Computed values

compound	space group	system	method	calculated bandgap [eV]
tetragonal ordered Zr0.5Hf0.5O2	I41/a, #88	-	PBEsol	4.30
Al2PSb	Pmc21	+2.4% uniaxial strain along [001]	LDA	0.76
triclinic Y2Cl2I3Br	P1, #1	-	HSE06+D3	4.19
tetragonal GaBP2	P-4m2, #115	-	PBEsol+D3	0.32
RuWN	Imma	-	r²SCAN+SOC	0.00
orthorhombic Al3B2As5	Imm2, #44	at the lattice parameters of Ga3B2As5	HSEsol	1.25
tetragonal HfRhCuSi2	I-4m2, #119	-	LDA (VWN)	0.00
HfCuPd3Zn	R3m	on the lattice of HfMn3CuZn	HSE06	0.00